compound & space group & theory & result \\
\hline
Pt8Ag & P-31m & r2SCAN & first-neighbor distance r(Pt–Ag) 2.79 angstrom; shortest Pt–Pt distance 2.79 angstrom \\
CsKNa2Li12Si4O16 & I4/m & r2SCAN & Vzz(Cs) 0.26 ×10²¹ V/m²; (Vxx − Vyy)/Vzz at the Cs site 0.00; absolute value of the nuclear quadrupole coupling constant of cesium 0.022 MHz; highest NQR transition frequency for Cs 0.005 MHz; Vzz(K) 2.27 ×10²¹ V/m²; (Vxx − Vyy)/Vzz at the K site 0.00 \\
V5Sb4 & I4/m & r2SCAN & magnetisation μ0M 0.36 T; electron spin polarisation at εF 17 % \\
Ti3Br7Cl & Cm & r2SCAN+U+rVV10 & mh* (∥ a) 0.82 m₀; hole effective mass along the b axis 2.9 m₀; hole effective mass along the c axis 14 m₀ \\